DFT results

formula; space group; system; method; remark; result
hydroxylated m-HfO2(001) at a bridging OH coverage of 7.6 nm⁻²; -; "surface Hf atom (bonded to 6 O, and to N of the adsorbate; 1.1 Å below the adsorbate-free surface's top heavy atom) beside reacted Sn(NMe2)4 (turned into C8H25N4Sn (with H from the slab, on Hf and O)), coverage 0.95 per nm²"; r2SCAN ΔSCF on r2SCAN+rVV10 geometries; "its lab check passed, but had no case like this; its calibration, in a metal, may not carry over; other products may be lower; less sure for a transition metal in a compound"; core-level Hf 4f7/2 binding energy (from the vacuum level of the adsorbate-free surface, calibrated to one measured line) 21.46 eV
dissociation of adsorbed H2 into 2 H adatoms on Mo(110) with CH2CHCHCH2 preadsorbed at 1.8 nm⁻²; -; 1.12 nm² cell; RPBE//rev-vdW-DF2; "the layer has a lower arrangement that the search missed; the clean surface's value is doubtful"; energy of the transition state less that on the clean surface, both relative to the gas 0.05 eV
amorphous Ga-Zn-O with Ga:Zn = 2:1; -; O atom (neighbours Ga at 1.83 Å (which has 4 O), Ga at 1.89 Å (4 O), Zn at 2.02 Å (4 O)), defect-free, quenched sample 1, 1 eV broadening, energy scale calibrated to ZnO's measured peak; r2SCAN with half a core hole; "such values missed their lab check; a learned potential made the glass"; "onset of the O K-edge absorption (where the cross-section reaches 0.25 Mb) 532.59 eV; centroid of the O K-edge absorption (over 528 to 548 eV) 539.13 eV; peak energy of the O K-edge absorption (1st of 3 peaks) 534.5 eV; peak energy of the O K-edge absorption (2nd of 3 peaks) 542.3 eV; peak energy of the O K-edge absorption (3rd of 3 peaks) 546.9 eV"
tetragonal Al3Hf; I4/mmm, No. 139; suspended 0.63 nm diameter [001]-oriented nanowire, D022 structure, 16 atoms per repeat, as Al12Hf4, 300 K, current along the wire; PBEsol on rescaled r2SCAN geometries; "not checked against measurements; partly reconstructed from the ideal cut"; "ballistic conductance 0.947 G₀; ballistic conductance per cross-sectional area 0.239 ×10¹⁵ S/m²; ratio to the bulk's ballistic conductance per area 0.505; ratio to the bulk's conductivity (at the same constant relaxation time) 0.152; share of the ballistic conductance in the majority spin channel 31 %"
amorphous 1:3:2 indium-gallium-zinc oxide; -; O atom (neighbours Ga at 1.82 Å (which has 4 O), Ga at 1.83 Å (4 O), Zn at 1.97 Å (4 O)), defect-free, quenched sample 5, 1 eV broadening, energy scale calibrated to ZnO's measured peak; r2SCAN with a full core hole; "such values missed their lab check; a learned potential made the glass"; "onset of the O K-edge absorption (where the cross-section reaches 0.25 Mb) 533.06 eV; centroid of the O K-edge absorption (over 528 to 548 eV) 538.82 eV; peak energy of the O K-edge absorption (1st of 2 peaks) 535.7 eV; peak energy of the O K-edge absorption (2nd of 2 peaks) 545.9 eV"
clean Ge(001) 2×1; -; reaction GeH3CH3(g) → GeH2CH3* + H* (dissociative adsorption) at the two atoms of one dimer (bare Ge and bare Ge), 2.56 nm² cell; transition-state theory on rev-vdW-DF2//r2SCAN+rVV10; r2SCAN+rVV10 missed its lab check on barriers; "log10 of the rate of crossing the barrier in s⁻¹ (from the gas at 1 Torr, per free site, 300 °C) -0.8; log10 of the rate of crossing the barrier in s⁻¹ (from the gas at 1 Torr, per free site, 400 °C) -0.4; log10 of the rate of crossing the barrier in s⁻¹ (from the gas at 1 Torr, per free site, 500 °C) -0.1; log10 of the rate constant of crossing the barrier in s⁻¹ (from the adsorbed state, 300 °C) 6.6; log10 of the rate constant of crossing the barrier in s⁻¹ (from the adsorbed state, 400 °C) 7.5; log10 of the rate constant of crossing the barrier in s⁻¹ (from the adsorbed state, 500 °C) 8.1"
adsorbed SiH3N(C(CH3)(NCH(CH3)2))(CH(CH3)2) on CoSi2(110) (Co/Si termination); -; -; rev-vdW-DF2; "a lower, chelated state may have been missed; some starts fell apart, so it may be short-lived"; "zero-point energy change on adsorption 0.01 eV; net Bader charge on the adsorbate -0.73 e; work function change on adsorption (one adsorbate per 1.62 nm²) -1.03 eV"
monoclinic O2Zr; -; Cu incorporated on the Zr sublattice, net spin 0 μB at charge -1 and 1 μB at charge -2; r2SCAN + one-dimensional multiphonon theory with HSE06 coupling; "the spin is unsure; the host also self-traps holes; other routes probably dominate; such values missed their lab check badly, and real capture can be far faster"; direct multiphonon capture cross-section at 300 K (hole capture at charge -2) 7.3e-16 cm²
amorphous Ga-Zn-O with Ga:Zn = 1:2; -; "Ga atom (bonded to 4 O; 3.08 Å from the defect) at an O vacancy holding two H (charge 0; as two H on metals; the missing O was bonded to 1 Ga and 3 Zn; nearest metals Zn at 2.0 Å, Ga at 2.2 Å, Zn at 2.3 Å, Zn at 2.3 Å and Ga at 3.3 Å)"; r2SCAN; "such values missed their lab check; a learned potential made the glass; the sign means little, as η is near 1"; "quadrupole coupling C_Q of ⁷¹Ga -8.3 MHz; field-gradient asymmetry η 0.92"
amorphous In-Ga-O with In:Ga = 1:1; -; "O atom (bonded to 2 In and 1 Ga; 1.76 Å from the defect) at an O vacancy holding two H (charge +2; as one H on metal and a hydroxyl; the missing O was bonded to 3 In and 1 Ga; nearest metals In at 2.0 Å, In at 2.2 Å, Ga at 2.4 Å, In at 2.8 Å and In at 3.8 Å)"; r2SCAN; "such values missed their lab check; a learned potential made the glass"; "quadrupole coupling C_Q of ¹⁷O 4.82 MHz; field-gradient asymmetry η 0.02"
AsGa; -; Mg incorporated on the Ga sublattice complexed with Sn incorporated on the Ga sublattice, charge 0; r2SCAN; -; "Bader charge of Ga (one atom 4.5 Å from the defect's centre) 0.67 e; Bader charge of Ga (mean over 4 atoms 5.3 Å from the defect's centre) 0.67 e; Bader charge of Ga (one atom 6.0 Å from the defect's centre) 0.67 e"
amorphous SiO2 with 4.1 F/nm²; -; "etch step (*O)2SiF2 + CF3(g) → (*O)SiF2• + *OCF3 (CF3• breaking the Si-O back bond, from the O side; once the site has reacted with 1 HF), at a site where one Si atom starts bonded to F at 1.56, F at 1.57, O at 1.60, O at 1.60 Å, 1.45 nm² cell"; transition-state theory on r2SCAN+rVV10; "this method missed its lab check on barriers; a structure isn't fully relaxed; one patch of a glass that a learned potential made; one site of one small amorphous model; semilocal DFT tends to lower or remove radicals' barriers; the surface is metastable, as it has a lower form"; "log10 of the rate of crossing the barrier in s⁻¹ (from the gas at 1 Torr, per free site, 25 °C) -52.8; log10 of the rate of crossing the barrier in s⁻¹ (from the gas at 1 Torr, per free site, 250 °C) -29.5; log10 of the rate of crossing the barrier in s⁻¹ (from the gas at 1 Torr, per free site, 600 °C) -16.8"